Simulation summary

Within r2SCAN meta-GGA, an O atom (bonded to 1 In and 2 Zn at 1.89 to 2.07 Å) in a-InZnO (In:Zn = 1:1) (no defects, quench #2) (remark: such values missed their lab check; a learned potential made the glass) is found to have a C_Q (e²qQ/h) of ¹⁷O of 4.74 MHz and an asymmetry parameter of the nuclear quadrupole interaction of 0.11.
Within RPBE//r2SCAN+rVV10, the reaction InCp → In* + C5H5* (InCp = (cyclopentadienyl)indium) on bare TiN(100) (1.16 nm² cell) (remark: r2SCAN+rVV10 missed its lab check on barriers; a lower path may exist) is found to have an energy of the transition state with respect to the separated reactants of 0.94 eV.